crystal	space group	system	functional	remark	result	observed
AlSb	F-43m	-	PBEsol	-	hole mass (harmonic mean over directions) 0.174 m_e	hole mass 0.4 m_e (zincblende, 300 K)
ScTaO$_4$	P-4m2	-	PBE	-	calculated smallest direct gap 2.881 eV	-
ZnHgSSe	Pmm2	+3% biaxial strain in the (001) plane	revPBE	-	volume 26.4 Å³/atom	-
chalcopyrite CuGaTe$_2$	-	+1.6% biaxial strain in the (001) plane, other dimensions held	PBE	without LO-TO splitting	top optical phonon 186 cm-1	-